Simulation summary

r²SCAN gives CaPdMnGe₂(100) (space group I4̄m2) (8.3 Å slab) a nearest-neighbor distance averaged over all atoms of 2.600 angstrom, an extent of the slab's atomic coordinates along the surface normal of 6.632 angstrom and a closest atom–atom distance of 2.453 angstrom.
r²SCAN predicts that the (11-20) surface of InGaF6 (space group R-3) (10.3 Å film) has a nearest-neighbor distance averaged over all atoms of 1.883 angstrom, an extent of the slab's atomic coordinates along the surface normal of 10.35 angstrom and a closest atom–atom distance of 1.734 angstrom.